Simulation summary

SnO monolayer/Ti(0001) by r2SCAN+rVV10 (remark: the sheet didn't stay whole) => unrelaxed work of separation 1.842 J/m², spacing 2.493 Å, work function of the contact 4.580 eV, change of vacuum level on adding the sheet -0.740 eV
HfSe2 monolayer/TiC(100) by r2SCAN+rVV10 => unrelaxed work of separation 0.402 J/m², spacing 3.161 Å, work function of the contact 4.701 eV, change of vacuum level on adding the sheet 0.286 eV